Calculated properties

With r2SCAN+rVV10, we obtain for La4YS4 (I4/m, tetragonal) a shear modulus of 37.7 GPa, a Young's modulus of 96.6 GPa, a Poisson ratio of 0.28, a density of 5.35 g/cm³, a hydrostatic bulk modulus of 73.6 GPa and a universal anisotropy index of 1.3.
Calculations on Ca3ZrZn4 (P4/mmm, tetragonal) with r2SCAN yield a shear modulus of 31.6 GPa, a Young's modulus of 78.1 GPa, a Poisson ratio of 0.24, a density of 4.37 g/cm³, a hydrostatic bulk modulus of 49.3 GPa and a universal anisotropy index of 0.65.